First-principles data

crystal & space group & case & functional & remark & result \\
\hline
α-quartz SiO2 & P3221 & Ge on Si's site next to a vacancy of O, charge -1, spin 1/2, about C1 symmetry, nucleus: O with 2 Si at 1.60 to 1.66 Å, 3.45 Å from the atom with the most spin & r2SCAN on HSE06 geometries & a lower, rearranged state exists & electric quadrupole interaction constant eQV_zz/h of O-17 -5.42 MHz; Voronoi spin population of the atom 0.012 electrons \\
single Fe atom on freestanding 1H-phase TaS2 monolayer with two S vacancies on opposite faces at nearest sites & - & at the first-order saddle point of the penetration path & rev-vdW-DF2 & - & absolute out-of-plane displacement from the sheet mid-plane 0.22 Å; Bader charge of Fe -0.48 e; Hirshfeld spin population of Fe, N↑ − N↓ 1.23 μB; total magnetic moment 1.25 μB; nearest-neighbor Fe–Ta distance 2.30 Å; E_def of the sheet 0.70 eV \\
AlCl3/Si(100)-(2×1)-F (one F bonded to each dimer atom) & - & adsorbed as the whole molecule, 0.85 per square nanometre & ωB97M-V//r2SCAN+rVV10 & not checked against measurements; counts from the monomer, though the vapour can be largely dimers; at best metastable, as a reacted form is lower in r2SCAN+rVV10 & E_ads (negative for stable adsorption) -1.16 eV \\
Mo (110), bare & - & MoO2Cl2 adsorbed on a full inhibitor layer of 3-hexyne (bound by hexyne → C6H9* + ½ H2; 3.3 per nm²), less one molecule per cell,, 1.54 nm² periodic slab model & optB88-vdW//r2SCAN+rVV10 & not checked against measurements & adsorption energy for molecular (undissociated) adsorption, negative if favorable -4.10 eV \\
the gas-phase dissociative electron attachment e⁻ + Rh(Me-amd) → Rh⁻ + Me-amd & - & Me-amd: N,N'-dimethylacetamidinato & r2SCAN-D4//ωB97X-D3(BJ) & not checked against measurements; a ground state's spin is unsure; an atom's spin-orbit lowering may be too small & thermodynamic energy threshold E_thr at 0 K 1.80 eV \\
3-atom Au cluster on the clean buckled-dimer Ge(100)-p(2×2) surface & - & most favorable adsorption geometry found, cluster unreacted with the surface & rev-vdW-DF2 & the same calculation in r2SCAN+rVV10 missed its lab check; may include a change of the surface itself; an atom lies within the surface; rests on an intact structure that is metastable against reacting with the surface; a cluster reacted with the surface in this method & average adatom–adatom binding energy per atom of the cluster, isolated-adatom reference (positive = attractive) 0.25 eV; dissociation energy for loss of one atom as an isolated adatom 0.44 eV; formation energy per metal atom (reference: bulk metal) 0.38 eV; average binding energy per atom of the supported cluster, free-atom reference (positive = bound) 2.99 eV \\
Si32P4O74 supercell representing PSG with Si/P = 8 & - & one HF molecule, at one cell's limiting aperture, a ring window of 7 Si, 2 P and 9 O atoms, centered 2.3 Å from the closest atom of the undeformed glass, nearest contact H–O 1.70 Å & transition-state theory on r2SCAN+rVV10 & not checked against measurements; the glass is a bond-switching model; uncertain by an order of magnitude or more; a real film may be far more permeable & log10 of that cell's dilute-gas permeability in mol/(m s Pa) at 200 °C -14.2; log10 of that cell's dilute-gas permeability in mol/(m s Pa) at 400 °C -14.3; log10 of that cell's dilute-gas permeability in mol/(m s Pa) at 900 °C -14.4 \\
the gas-phase reaction Al(CH3CH(CH3)O)(CH3)2 + SiF(OH)(OSiH3)2 → Al(OSiF(OSiH3)2)(CH3CH(CH3)O)(CH3) + CH4 & - & second reactant: a molecular model of a silanol beside a fluoride; surface modeled: silica & transition-state theory with Eckart tunneling on ωB97M-V//ωB97X-D3(BJ) & not checked against measurements; overstated, as the saddle lies below the reactants & log₁₀ of the rate coefficient in cm³ molecule⁻¹ s⁻¹ at 100 °C in the high-pressure limit -14.3; log₁₀ of the rate coefficient in cm³ molecule⁻¹ s⁻¹ at 200 °C in the high-pressure limit -15.2; log₁₀ of the rate coefficient in cm³ molecule⁻¹ s⁻¹ at 300 °C in the high-pressure limit -15.7; log₁₀ of the rate coefficient in cm³ molecule⁻¹ s⁻¹ at 400 °C in the high-pressure limit -16.0 \\
InGaZnO4 (amorphous, 6.9 surface OH per nm²) & - & surface O atom (bonded to H and 2 Zn, and to Mg of the adsorbate; 1.8 Å below the adsorbate-free surface's top heavy atom) beside the adsorbed product of the step O-H* + O-Mg(C5H5)* → (O)2Mg* + CpH (earlier: MgCp2 binds at O-H and loses Cp as CpH), at a coverage of 0.86/nm² & PBEsol ΔSCF on r2SCAN+rVV10 geometries & its lab check passed, but had no case like this; one small patch, and a learned potential made the glass; the surface is metastable, as it has a lower form; the product may have lower forms & binding energy E_b of the oxygen 1s level with respect to the vacuum level of the surface without adsorbates (calibrated to one measured line) 537.18 eV; O 1s CLS relative to the substrate component 2.54 eV \\
formation of the SnClI2⁺/I⁻ ion pair in electron collisions with free SnClI3 molecules & - & - & CCSD(T)//ωB97X-D3(BJ) & not checked against measurements & thermodynamic energy threshold E_thr at 0 K 7.27 eV \\
beta-Si3N4 & - & H_i–C_Si pair, μ_tot(q = -2) = 1 μB, μ_tot(q = -3) = 0 μB, q = -3 in a metastable atomic configuration & HSE06 + one-dimensional multiphonon theory & it has rearranged away from the named sites; one charge is never the lowest (negative U); from an extrapolated curve; other routes probably dominate; depends on where the coupling is taken; such values missed their lab check badly, and real capture can be far faster & hole-capture cross section of the -3 charge state at 300 K, direct multiphonon process 6.2e-21 cm²; hole-capture cross section of the -3 charge state at 150 K, direct multiphonon process 7.2e-21 cm²; hole-capture cross section of the -3 charge state at 450 K, direct multiphonon process 1.2e-20 cm²; hole capture coefficient C_p at 300 K by direct multiphonon capture, initial charge state -3 7.2e-14 cm³/s; local Arrhenius activation energy of the cross-section for capturing a hole at charge -3, near 300 K 0.02 eV \\
cation–anion codoped Pca2₁ ZrO2 (Y on 6.25% of cation sites, F on 3.12% of anion sites) & - & zero stress, one Zr30Y2O62F2 SQS supercell, coherent switching path through the t-phase & LDA & not checked against measurements & ferroelectric switching barrier 38.9 meV per formula unit; energy difference between the reversed and initial states at fixed dopant positions 10.3 meV per formula unit; spontaneous polarisation along c, taken as half the switched charge 52.2 μC cm⁻² \\
Sb at the fcc Cu Σ5 (310)[001] symmetric tilt GB & - & area per solute atom of 0.81 nm² & PBEsol & the same calculation in r2SCAN missed its lab check & minimum segregation energy over all sites, relative to a substitutional site in bulk Cu (negative if bound) -1.03 eV \\
baddeleyite-type HfO2 & - & Ni_Hf center, total magnetization (μB): 2 for q = -2, 1 for q = -3 & DD-r2SCAN & - & generalized coordinate change ΔQ, charge states -2/-3 7.55 amu^½ Å; ΔR_max between charge states -2 and -3 0.89 Å \\
Co bulk crystal & P63/mmc & etch reaction Co(s) + 2 HCl(g) + 2 CO(g) → CoCl2(CO)2(g) + H2(g) & rev-vdW-DF2//r2SCAN+rVV10 & only r2SCAN+rVV10 has a lab check's verdict; another spin state is close in energy & total reaction energy per atom removed -0.84 eV \\
pristine (100) surface of TiN & - & bis(tert-butylimido)bis(dimethylamido)molybdenum adsorbed on a full inhibitor layer of trimethoxy(propyl)silane (bound by Si(nPr)(OMe)3 → SiC5H13O2* + CH3O*; 1.7 per nm²), 1.78 nm² periodic slab model & rev-vdW-DF2//r2SCAN+rVV10 & not checked against measurements; its electronic state is in doubt & adsorption energy for molecular (undissociated) adsorption, negative if favorable -0.61 eV \\
w-Ga0.75Sc0.25N:Al with Al at 33.3% of cation sites & - & zero external stress, random alloy modelled by one Ga20Al16Sc12N48 SQS, no domain walls & HSE06 & not checked against measurements & elastic constant C11 319 GPa; elastic constant C12 143 GPa; elastic constant C13 122 GPa; elastic constant C33 264 GPa; elastic constant C44 93 GPa \\
monoclinic (P21/c) Hf0.5Zr0.5O2 with Y on 3.12% and Gd on 3.12% of cation sites and compensating vacancies on 1.56% of O sites & - & cell and ions relaxed to zero stress, single Hf15Zr15YGdO63 SQS cell & r2SCAN+rVV10 & not checked against measurements & smallest of the three pseudocubic lattice parameters 5.151 Å; b_pc (a_pc ≤ b_pc ≤ c_pc) 5.211 Å; longest pseudocubic lattice parameter 5.311 Å \\
the aqueous equilibrium [Si(OH)4] ⇌ [SiO(OH)3]⁻ + H⁺ & - & - & PBE0-D3(BJ)/SMD//B3LYP-D4 with 12 explicit outer waters & the same calculation in ωB97M-V/SMD missed its lab check; the method's mean absolute error on like measurements is 2.2 log units & dissociation constant (pKa, 25 °C) 7.7 \\
orthorhombic Pca2_1 ZrO2 with Al and Ga on 3.12% and 3.12% of the cation sites and compensating V_O on 1.56% of the O sites & - & cell and ions relaxed to zero stress, single Zr30AlGaO63 SQS cell & HSE06 & - & mean static dielectric constant at fixed strain 27.4; static k value along the long a-axis at fixed strain 20.8; ε_22^S (static) 28.0; low-frequency dielectric constant along [001], the polar axis, at constant strain 33.5 \\
CH3CH(CH3)CHC(CH3)CH3 on the (10-11) surface of ruthenium & - & - & rev-vdW-DF2 & this method missed its lab check & adsorption energy (negative values indicate binding) -1.50 eV; energy of formation from CH4(g) and H2(g) 3.57 eV \\
Cl impurity at the Sigma 11 (113) symmetric tilt boundary about [1-10] in fcc Rh & - & area per solute atom of 0.84 nm² & r2SCAN & only its sign was checked against measurements & Rice-Wang change in work of separation per solute atom, solute at its most stable site on either fracture surface (negative if embrittling) -4.48 eV; W_sep(segregated) − W_sep(clean), solute at the lowest-energy site on either fracture surface -0.86 J/m2 \\
O vacancy near the Al2O3/As-terminated In0.5Ga0.5As(001) interface & - & 1.8 Å into the amorphous Al2O3 from interface 1, the upper As-terminated (001) face of In0.5Ga0.5As against Al2O3, total charge +1, reaction: H in the O vacancy → the vacancy + H on a nearby anion & r2SCAN & one path at one site in one model; an end point may not be fully relaxed; the path dips below its end; not checked against measurements & ΔE = E_final − E_initial 0.78 eV \\
amorphous In-Ga-Zn-O (In:Ga:Zn = 1:3:6) & - & Zn atom (neighbours O at 1.83 and 1.85 Å; nearest metal Ga at 2.61 Å; 2.53 Å from the defect) at an O vacancy holding one H (charge 0; as H on metal; the missing O was bonded to 2 Ga and 1 Zn; nearest metals Ga at 1.8 Å, Zn at 2.0 Å, Ga at 2.4 Å, Zn at 2.5 Å and Zn at 3.1 Å) & r2SCAN & a learned potential made the glass; it may ionize in a larger cell; this form is never the stable one in HSE06 & spin-up minus spin-down s-electron count in the atomic PAW sphere 0.042 electrons; p contribution to the atom's net spin in its projector augmented-wave (PAW) sphere 0.056 electrons; spin-up minus spin-down d occupation in the atom's PAW sphere 0.038 electrons \\